formula, space group, theory, result
Ag2HgSiTe4, I-42m, SevenNet-0 (machine-learned potential), elastic tensor component C44 11.40 GPa; νH 0.399; longitudinal acoustic velocity (polycrystalline average) 2.834 km s⁻¹; shear sound speed (polycrystalline) 1.164 km s⁻¹; Debye temperature derived from elastic moduli 122.9 K
K2CoAs2O7, P-421m, PBE+U, largest atomic spin magnetic moment 2.710 μ_B